Relaxed structures from a DFT study of interstitial Pt in Ga3AlP4 (P-43m)

They can include metastable forms and reference structures, such as a clean host or a free molecule. Learned potentials proposed many of the starting structures, and made any amorphous part.

A periodic cell (Al6Ga18P24Pt, charge -2), relaxed in DD-RSH-CAM with forces of up to 0.13 eV/Å left:
49
Lattice="-5.4595 -5.4595 5.4595 -5.4595 5.4595 5.4595 -5.4595 0 -10.9189" pbc="T T T"
P -6.826 -1.361 -9.531
Ga -8.188 -0.004 -8.145
P -6.808 1.352 -6.774
P -9.545 -1.342 -6.738
Ga -8.164 -2.669 -5.366
Al -10.901 0.026 -5.382
Al -5.437 -0.013 -5.447
Ga -8.139 2.785 -5.439
Al -10.887 5.457 -5.396
P -4.035 1.302 -4.121
P -9.508 1.415 -4.091
P -9.533 -4.073 -4.043
P -6.768 -1.342 -4.01
P -12.133 -1.229 -3.901
Ga -2.623 -0.109 -2.805
Ga -10.899 -2.719 -2.651
Ga -8.206 0.008 -2.704
Ga -5.413 2.648 -2.733
Ga -10.9 2.745 -2.716
Ga -13.6 0.06 -2.636
P -4.04 -1.385 -1.362
P -6.817 1.333 -1.361
P -9.535 4.129 -1.381
P -9.524 -1.362 -1.3
P -14.985 -1.327 -1.301
P -12.26 1.451 -1.27
Ga -3.491 1.817 -0.91
Ga -8.176 2.727 -0.065
Ga -8.144 -2.728 0.032
Al -10.892 0.029 0.016
Al -5.345 0.066 0.006
P -6.762 -1.335 1.336
P -9.516 1.404 1.332
P -6.753 4.013 1.287
P -12.224 -1.344 1.374
P -4.044 1.407 1.473
Ga -8.105 0.071 2.674
Ga -5.449 -2.672 2.772
Ga -13.583 0.024 2.75
Ga -10.875 2.677 2.791
Ga -5.42 2.75 2.778
P -9.631 -1.173 3.898
P -6.696 -4.205 4.032
P -6.775 1.368 4.132
P -12.237 1.344 4.184
Al -10.779 -0.02 5.535
Ga -8.177 2.693 5.474
Pt -8.629 -1.664 5.901
P -9.525 1.424 6.918

A periodic cell (Al6Ga18P24Pt, charge +4), relaxed in DD-RSH-CAM:
49
Lattice="-5.4595 -5.4595 5.4595 -5.4595 5.4595 5.4595 -5.4595 0 -10.9189" pbc="T T T"
P -6.785 -1.35 -9.515
P -6.811 1.359 -6.796
Ga -8.396 -2.581 -5.639
Ga -8.232 2.744 -5.508
Al -10.892 5.409 -5.485
Al -5.464 0.001 -5.436
P -9.483 -4.106 -4.1
P -6.815 -1.474 -4.103
P -12.255 -1.357 -4.085
P -9.548 1.358 -4.102
P -4.096 1.356 -4.1
Ga -8.188 -0.01 -2.753
Ga -10.928 -2.744 -2.726
Ga -2.673 0.046 -2.735
Ga -10.909 2.708 -2.728
Ga -5.254 -2.568 -2.554
P -9.48 -1.437 -1.444
P -6.825 1.361 -1.4
P -12.333 1.366 -1.292
P -9.644 4.016 -1.27
P -3.976 -1.233 -1.244
Al -10.803 -0.128 -0.147
Ga -8.189 -2.755 -0.013
Al -5.479 0.045 0.023
Ga -8.172 2.716 -0.017
P -6.852 -1.356 1.319
Pt -12.261 1.367 1.343
P -6.844 4.101 1.342
P -12.273 -1.283 1.356
P -9.638 1.364 1.369
P -4.098 1.384 1.362
Ga -5.506 -2.734 2.687
Ga -2.716 0.04 2.706
Ga -5.489 2.71 2.701
Ga -10.864 -2.714 2.762
Ga -8.215 -0.067 2.757
Ga -13.776 -0.157 2.879
P -4.222 -1.238 3.986
P -12.222 1.365 4.024
P -6.77 -4.083 4.131
P -9.527 -1.398 4.128
P -6.873 1.376 4.062
P -4.134 4.061 4.071
Ga -8.161 -2.75 5.484
Al -10.868 -0.055 5.458
Al -5.516 0.053 5.462
Ga -8.141 2.727 5.499
P -9.558 1.378 6.818
Ga -8.253 -0.073 8.177

A periodic cell (Al6Ga18P24Pt, charge +3, net moment 1 μB), relaxed in DD-RSH-CAM:
49
Lattice="-5.4595 -5.4595 5.4595 -5.4595 5.4595 5.4595 -5.4595 0 -10.9189" pbc="T T T"
P -6.817 -1.377 -9.5
P -6.848 1.36 -6.772
Ga -8.434 -2.631 -5.567
Ga -8.243 2.761 -5.47
Al -5.48 -0.014 -5.443
P -9.635 -4.106 -4.086
P -6.815 -1.483 -4.099
P -12.295 -1.337 -4.073
P -9.554 1.365 -4.069
Ga -2.682 0.047 -2.761
Ga -10.996 -2.731 -2.709
Ga -8.174 -0.02 -2.747
Ga -10.927 2.705 -2.687
P -9.5 -1.436 -1.448
P -6.789 1.359 -1.42
P -3.971 -1.259 -1.278
P -12.333 1.355 -1.252
P -9.618 4.018 -1.266
Al -10.749 -0.09 -0.098
Ga -8.174 -2.756 -0.049
Al -5.457 0.032 0.003
Ga -8.106 2.725 -0.027
P -9.555 -4.101 1.327
P -6.821 -1.375 1.302
P -9.49 1.354 1.348
P -6.804 4.122 1.332
P -12.273 -1.267 1.355
Pt -12.254 1.357 1.351
P -4.097 1.377 1.361
Ga -10.857 -2.699 2.73
Ga -5.498 -2.743 2.69
Ga -8.148 -0.056 2.742
Ga -2.733 0.029 2.724
Ga -5.473 2.723 2.707
Ga -13.842 -0.109 2.819
Ga -10.665 2.842 2.838
P -4.217 -1.264 4.019
P -12.224 1.362 3.981
P -6.805 -4.082 4.112
P -9.512 -1.379 4.096
P -6.833 1.373 4.08
P -4.149 4.081 4.101
Al -10.865 -0.033 5.419
Al -5.504 5.412 5.447
Ga -8.176 -2.736 5.477
Al -5.503 0.047 5.488
Ga -8.148 2.712 5.496
P -9.562 1.369 6.816
Ga -8.261 -0.046 8.211

A periodic cell (Al6Ga18P24Pt, charge +2, net moment 2 μB), relaxed in DD-RSH-CAM:
49
Lattice="-5.4595 -5.4595 5.4595 -5.4595 5.4595 5.4595 -5.4595 0 -10.9189" pbc="T T T"
P -6.829 1.324 -6.807
Ga -8.181 -2.726 -5.697
Al -5.399 0.018 -5.498
Ga -8.19 2.683 -5.462
Al -10.925 -0.002 -5.43
P -9.683 -4.091 -4.066
P -6.81 -1.267 -4.056
P -9.549 1.347 -4.095
P -4.08 1.321 -4.07
P -12.262 4.101 -4.091
Pt -7.647 -3.313 -3.283
Ga -10.916 2.706 -2.769
Ga -10.99 -2.685 -2.667
Ga -8.221 0.048 -2.665
Ga -2.674 -0.004 -2.722
Ga -5.43 2.681 -2.712
P -14.97 -1.393 -1.377
P -12.255 1.314 -1.421
P -9.581 -1.344 -1.317
P -4.036 -1.324 -1.299
P -6.795 1.355 -1.338
P -9.574 4.013 -1.315
P -6.809 -4.077 -1.237
Al -10.934 0.026 0.045
Al -5.461 -0.004 0.028
Ga -8.121 2.709 0.034
Ga -8.224 -2.69 0.078
P -12.235 -1.445 1.341
P -6.801 -1.367 1.382
P -9.48 1.324 1.366
P -4.085 1.352 1.359
P -6.787 4.095 1.375
Ga -5.457 -2.755 2.718
Ga -2.718 0.002 2.706
Ga -5.434 2.708 2.733
Ga -13.623 -0.264 2.755
Ga -8.133 -0.019 2.765
Ga -10.669 2.739 2.754
P -6.788 -4.103 4.11
P -9.517 -1.399 4.073
P -4.133 -1.325 4.066
P -6.791 1.36 4.111
Al -5.448 5.381 5.396
Ga -8.176 -2.757 5.461
Al -10.837 -0.081 5.468
Ga -8.146 2.704 5.481
P -6.829 -1.376 6.812
P -9.557 1.361 6.806
Ga -8.201 -0.023 8.148

A periodic cell (Al6Ga18P24Pt), relaxed in HSE06:
49
Lattice="-5.4595 -5.4595 5.4595 -5.4595 5.4595 5.4595 -5.4595 0 -10.9189" pbc="T T T"
P -9.534 -1.381 -6.816
P -6.838 1.366 -6.842
Al -10.905 -0.019 -5.461
Al -5.465 0.029 -5.472
Ga -8.254 2.719 -5.514
Ga -8.167 -2.754 -5.445
P -9.601 -4.093 -4.121
P -6.83 -1.319 -4.116
P -9.563 1.36 -4.1
P -4.088 1.355 -4.096
Ga -10.952 -2.734 -2.758
Ga -2.698 0.009 -2.756
Ga -10.943 2.714 -2.756
Ga -5.445 -2.565 -2.694
Ga -8.182 0.025 -2.739
Ga -5.456 2.692 -2.738
P -9.554 -1.376 -1.432
P -12.29 1.359 -1.392
P -6.815 1.361 -1.358
P -9.602 4.064 -1.359
P -4.041 -1.328 -1.343
P -6.908 -4.054 -1.187
Al -10.894 -0.025 -0.101
Al -5.456 0.002 0.011
Al -0.027 0.004 -0.024
Ga -8.153 2.784 -0.035
Ga -8.259 -2.637 0.05
P -12.276 -1.475 1.296
P -9.416 1.325 1.278
P -6.791 -1.368 1.383
P -1.37 -1.36 1.353
P -4.086 1.356 1.363
P -6.797 4.088 1.37
Pt -11.447 0.573 2.28
Ga -5.434 -2.737 2.732
Ga -8.137 -0.001 2.733
Ga -2.733 -0.013 2.725
Ga -5.458 2.709 2.722
Ga -13.802 -0.006 2.754
P -6.825 -4.083 4.076
P -9.56 -1.359 4.082
P -6.799 1.359 4.112
Ga -8.199 -2.728 5.445
Al -10.919 0.011 5.471
Ga -8.174 2.713 5.462
P -6.831 -1.363 6.803
P -9.543 1.363 6.822
Ga -8.185 -0.001 8.171
P -9.579 -1.346 9.527

A periodic cell (Al6Ga18P24Pt), relaxed in DD-RSH-CAM with forces of up to 0.11 eV/Å left:
49
Lattice="-5.4595 -5.4595 5.4595 -5.4595 5.4595 5.4595 -5.4595 0 -10.9189" pbc="T T T"
P -9.537 -1.377 -6.812
P -6.835 1.361 -6.838
Al -10.906 -0.02 -5.461
Al -5.466 0.028 -5.471
Ga -8.258 2.713 -5.517
Ga -8.167 -2.753 -5.445
P -9.603 -4.096 -4.124
P -6.825 -1.318 -4.118
P -9.568 1.353 -4.102
P -4.092 1.352 -4.1
Ga -10.951 -2.735 -2.757
Ga -2.699 0.009 -2.755
Ga -10.943 2.715 -2.755
Ga -5.44 -2.573 -2.697
Ga -8.181 0.024 -2.739
Ga -5.459 2.694 -2.74
P -9.559 -1.371 -1.427
P -12.287 1.356 -1.387
P -6.81 1.357 -1.355
P -9.607 4.069 -1.355
P -4.045 -1.324 -1.338
P -6.903 -4.055 -1.191
Al -10.895 -0.023 -0.096
Ga -8.257 -2.638 0.049
Al -5.456 0.002 0.011
Al -0.027 0.005 -0.023
Ga -8.149 2.788 -0.039
P -12.285 -1.472 1.291
P -1.365 -1.356 1.349
P -9.42 1.336 1.276
P -6.789 -1.363 1.38
P -4.089 1.353 1.359
P -6.792 4.094 1.366
Pt -11.435 0.558 2.283
Ga -5.435 -2.736 2.732
Ga -8.14 0.003 2.733
Ga -2.733 -0.014 2.724
Ga -5.459 2.709 2.721
Ga -13.797 -0.01 2.751
P -6.822 -4.086 4.08
P -9.565 -1.355 4.085
P -6.796 1.356 4.116
Ga -8.199 -2.728 5.445
Al -10.919 0.014 5.471
Ga -8.174 2.713 5.462
P -6.828 -1.36 6.801
P -9.547 1.361 6.819
Ga -8.185 -0.001 8.173
P -9.584 -1.342 9.53

A periodic cell (Al6Ga18P24Pt, charge +1, atomic moments summing to 0.6 μB), relaxed in r2SCAN:
49
Lattice="-5.4595 -5.4595 5.4595 -5.4595 5.4595 5.4595 -5.4595 0 -10.9189" pbc="T T T"
P -6.821 1.354 -6.833
Ga -8.091 -2.515 -5.56
Ga -8.197 2.696 -5.487
Al -10.917 0.019 -5.441
Al -5.44 0.053 -5.446
P -9.837 -3.926 -4.214
P -6.768 -1.308 -4.075
P -9.53 1.363 -4.094
Ga -10.856 2.765 -2.77
Ga -8.155 0.03 -2.73
Ga -2.738 -0.007 -2.744
Ga -10.965 -2.63 -2.638
P -4.087 -1.361 -1.364
P -9.487 -1.348 -1.362
P -12.238 1.361 -1.414
P -6.754 -4.062 -1.269
P -6.81 1.38 -1.348
P -9.561 4.062 -1.298
Al -0.077 -0.018 -0.064
Ga -8.168 -2.708 0.047
Al -10.804 0.013 0.01
Al -5.441 0.004 0.001
Ga -8.153 2.714 0.05
Pt -13.323 0.596 0.739
P -12.189 -1.464 1.304
P -9.541 -4.07 1.375
P -6.8 -1.342 1.384
P -9.512 1.37 1.405
P -4.085 1.378 1.353
P -6.806 4.101 1.379
Ga -5.459 -2.732 2.73
Ga -2.716 0.021 2.691
Ga -10.903 2.724 2.734
Ga -5.445 2.729 2.732
Ga -10.839 -2.735 2.821
Ga -8.147 0.013 2.757
Ga -13.461 -0.164 3.022
P -6.858 -4.083 4.054
P -9.514 -1.33 4.133
P -4.112 -1.312 4.059
P -6.801 1.379 4.11
Ga -8.169 -2.728 5.467
Al -10.872 0.009 5.523
Ga -8.184 2.728 5.452
P -6.826 -1.343 6.827
P -9.532 1.392 6.848
P -6.826 4.083 6.825
Ga -8.194 0.007 8.173
P -9.549 -1.36 9.549

A periodic cell (Al6Ga18P24Pt, charge +1, atomic moments summing to 0.6 μB), relaxed in r2SCAN with forces of up to 0.11 eV/Å left:
49
Lattice="-5.4595 -5.4595 5.4595 -5.4595 5.4595 5.4595 -5.4595 0 -10.9189" pbc="T T T"
P -6.839 1.372 -6.815
Ga -8.01 -2.438 -5.62
Ga -8.203 2.71 -5.456
Al -10.919 0.025 -5.434
Al -5.421 0.086 -5.442
P -12.269 -1.369 -4.101
P -6.748 -1.268 -4.063
P -9.554 1.376 -4.072
P -9.842 -4.224 -3.916
Ga -10.865 2.81 -2.755
Ga -2.72 -0.016 -2.729
Ga -8.168 0.052 -2.715
Ga -10.961 -2.634 -2.625
P -12.193 1.307 -1.451
P -15.007 -1.369 -1.368
P -4.09 -1.362 -1.363
P -6.792 1.388 -1.353
P -6.752 -4.068 -1.299
P -9.48 -1.355 -1.348
P -9.552 4.081 -1.288
Ga -8.136 -2.714 0.036
Al -10.803 0.008 0.017
Al -5.43 0.007 0.005
Ga -8.143 2.715 0.043
Pt -13.32 0.744 0.612
P -4.085 1.388 1.343
P -9.504 -4.063 1.383
P -12.244 -1.421 1.36
P -1.405 -1.39 1.367
P -6.781 -1.346 1.384
P -9.5 1.368 1.4
P -6.804 4.099 1.379
Ga -5.446 -2.737 2.732
Ga -2.728 0.04 2.689
Ga -10.894 2.727 2.723
Ga -5.446 2.723 2.73
Ga -10.831 -2.725 2.786
Ga -8.134 0.007 2.755
Ga -13.528 -0.092 2.955
P -6.823 -4.094 4.073
P -9.501 -1.336 4.119
P -4.112 -1.306 4.064
P -6.804 1.382 4.115
Al -5.532 5.407 5.427
Ga -8.16 -2.738 5.456
Al -10.881 -0.007 5.498
Ga -8.204 2.717 5.452
P -9.539 1.373 6.841
Ga -8.193 -0.017 8.156
